Simulation summary

optB88-vdW//r²SCAN+rVV10 predicts that the reaction O-H* + TiCl4 → O-TiCl3* + HCl on a-Al2O3 slab with 7.2 surface OH per nm² (A = 1.11 nm² per cell) (remark: r2SCAN+rVV10 missed its lab check on barriers; one patch of a glass that a learned potential made; other bonds change too; the slab has a lower form) has a barrier height measured from the adsorbed state of 0.59 eV and an apparent barrier (transition state vs. separated reactants) of -0.92 eV.

rev-vdW-DF2//r²SCAN+rVV10 gives the reaction Ru(C5H5)* + H2 → RuH* + CpH on amorphous SiO2 with 4.1 OH per nm², carrying the product of O-H* + RuCp2 → O-Ru(C5H5)* + CpH (A = 1.45 nm² per cell) (remark: not checked against measurements; a lower path may exist; a structure isn't fully relaxed; one patch of a glass that a learned potential made; the precursor's own reaction is doubtful; the slab has a lower form) a barrier height measured from the adsorbed state of 1.29 eV and an apparent barrier (transition state vs. separated reactants) of 0.97 eV.

ωB97M-V//r²SCAN+rVV10 with a CCSD(T) cluster correction gives the etch step (*Si)SiF3 + HF(g) + H2O(g) → *SiH + H2O(g) + SiF4(g) (HF breaking the last Si-Si back bond, with H2O as the proton's relay; once the site has reacted with 2 HF) on Si0.5Ge0.5(100)-(2×1), with one H on each dimer atom (at a site where one Si atom starts bonded to F at 1.58, F at 1.59, F at 1.59, Si at 2.33 Å, 1.22 nm² cell) (remark: r2SCAN+rVV10 missed its lab check on barriers; one random arrangement of the alloy) a barrier height measured from the adsorbed state of 1.52 eV, an energy of the transition state relative to the isolated reactants of 0.82 eV and a reverse barrier height referenced to the adsorbed products of 2.90 eV.

rev-vdW-DF2//r²SCAN+rVV10 gives the etch step (*Si)3SiBr + HBr(g) → (*Si)2SiBr2 + *SiH (HBr breaking the Si-Si back bond) on Si(111) with one Br on each top Si atom (surface area of 1.15 nm² per cell) (remark: r2SCAN+rVV10 missed its lab check on barriers; a lower path may exist) a barrier height measured from the adsorbed state of 3.80 eV, an energy of the transition state relative to the isolated reactants of 3.62 eV, a reverse barrier of 1.29 eV and a largest cumulative energy rise between any state and a later one on the reaction pathway of 3.80 eV.